DD-RSH-CAM predicts that the Ce_Zr defect in hafnium zirconium oxide (HfZrO₄) (P1̄, #2) (chemically ordered alloy) has a r_min(Ce–O), charge state q = 0 of 2.13 angstrom, an off-centre displacement of the Ce atom at charge 0 of 0.05 angstrom, a r_min(Ce–O), charge state q = -1 of 2.22 angstrom and an off-centre displacement of the Ce atom at charge -1 of 0.10 angstrom.